Compound	System	Theory	Remark	ZPE correction to the barrier [eV]	Zero-point energy correction to the reaction energy [eV]
otherwise clean Si(001)-2×1 with its in-plane lattice constant strained by +1.5%	reaction PH2* → PH* + H* (decomposition of an adsorbed fragment; the group's H moves to a surface Si atom that is two bonds from its site, and its P atom bonds to a surface Si atom that is bonded to its site) at the two atoms of one dimer (Si-PH2 and Si-H), surface supercell of 2.44 nm²	r²SCAN+rVV10	a bare dimer is flat rather than buckled in some state; on this stretched face a flat dimer may be lower	-0.11	0.00